bare amorphous HfO2, MoF6 adsorbed, 1.19 nm² cell by HSE06-D3(BJ)//r²SCAN+rVV10 (remark: not checked against measurements; a lower, reacted state exists; includes a rearrangement of the surface; one patch of a glass that a learned potential made) => molecular ΔE_ads (negative for binding) -3.00 eV
NH-covered TiN(111) with one group on every site that the next nitrogen layer would occupy, reaction N-H* + Hf(NEtMe)4 → N-Hf(NEtMe)3* + HNEtMe (Hf(NEtMe)4 = tetrakis(ethylmethylamido)hafnium), surface cell area 1.47 nm² by RPBE//r²SCAN+rVV10 (remark: r2SCAN+rVV10 missed its lab check on barriers; from a constrained structure, not a true saddle) => barrier height measured from the adsorbed state 2.15 eV, transition-state level, with the zero of energy at the separated reactants 2.97 eV